Formula; Theory; Remark; d(ad–Al), shortest, most stable site [angstrom]; had at the global-minimum site (zero at the clean surface's outermost atom) [angstrom]; Unsigned Hirshfeld spin moment of the adatom in its ground-state adsorption site [μ_B]
a single Ir adatom on Al(111) under 3% of biaxial tension; r2SCAN+rVV10; "the adatom is metastable, as it's lower once it enters or rearranges the surface; it's partly embedded in the top layer"; 2.30; 0.66; 0.00